DFT results

Q: What does DFT-PBE give for Ti$_3$HfCN$_3$ (R3m, no. 160)?
A: The density of states within about 0.4 eV of the Fermi level is 0.364 states/eV per atom.

Q: What does DFT (LDA) give for a neutral selenium vacancy (V$_\text{Se}$) (site 3 of 4) in TaMo$_3$Se$_8$ (P$\bar{6}$m2, no. 187) (supercell size: 36 atoms)?
A: The density of states within about 0.4 eV of the Fermi level is 0.262 states/eV per atom.

Q: What does DFT-PBEsol give for the neutral boron self-interstitial (B$_\text{i}$) in TiNbB$_2$ (Amm2, no. 38) (supercell size: 28 atoms)?
A: The density of states within about 0.4 eV of the Fermi level is 0.353 states/eV per atom.

Task: estimate the SCAN result for neutral hydrogen in an interstitial position (H$_\text{i}$) in WMoN$_2$ (P6$_3$/mmc, no. 194) (supercell size: 32 atoms).
Answer: density of states within about 0.4 eV of the Fermi level 0.364 states/eV per atom

Q: What does DFT (r2SCAN) give for a neutral iridium antisite on the protactinium site (Ir$_\text{Pa}$) in PaIr$_3$ (P4/mmm, no. 123) (32-atom supercell at +2.4% (001) epitaxial strain)?
A: The density of states within about 0.4 eV of the Fermi level is 0.705 states/eV per atom.

Task: estimate the DFT-PBEsol result for AuAlTe$_2$ (Cm, no. 8).
Answer: density of states within about 0.4 eV of the Fermi level 0.222 states/eV per atom

Task: estimate the DFT-PBEsol result for a substitutional arsenic impurity at the tin site (As$_\text{Sn}$) in A15 Nb$_3$Sn (Pm$\bar{3}$n, no. 223) (dopant: As, 12.5%) (remark: doubtful).
Answer: density of states within about 0.4 eV of the Fermi level 0.981 states/eV per atom

Q: What does DFT-PBEsol give for Mo$_{4}$NbY (F$\bar{4}$3m, No. 216)?
A: The density of states within about 0.4 eV of the Fermi level is 0.649 states/eV per atom.

Task: estimate the DFT (r2SCAN) result for a substitutional nitrogen impurity at the carbon site (N$_\text{C}$) (next to 3 Nb and 3 Ti) in TiNb$_3$Al$_2$C$_2$ (P3m1, no. 156) (substituted fraction x = 1/8).
Answer: density of states within about 0.4 eV of the Fermi level 0.354 states/eV per atom

Q: What does rev-vdW-DF2 give for the neutral selenium self-interstitial (Se$_\text{i}$) in ZrTaSnSe$_6$ (P3m1, no. 156) (supercell size: 36 atoms)?
A: The density of states within about 0.4 eV of the Fermi level is 0.306 states/eV per atom.

Q: What does DFT-PBEsol give for Zr$_3$C$_2$N (P6$_3$22, no. 182)?
A: The density of states within about 0.4 eV of the Fermi level is 0.313 states/eV per atom, the shear modulus (Hill average) is 149.7 GPa, the Young's modulus (Hill average) is 371.9 GPa and the highest zone-centre vibration of the computed cell is 681.2 cm⁻¹.

Q: What does DFT (LDA) give for neutral hydrogen in an interstitial position (H$_\text{i}$) in fcc Cu (supercell size: 27 atoms)?
A: The density of states within about 0.4 eV of the Fermi level is 0.290 states/eV per atom.